Computed values

BSe [No. 166] / rev-vdW-DF2 / calculated direct band gap 2.907 eV
Pd₂Si [No. 194], at a pressure of 15 GPa / LDA / average DOS within approximately ±0.2 eV of the Fermi level 0.415 states/eV per atom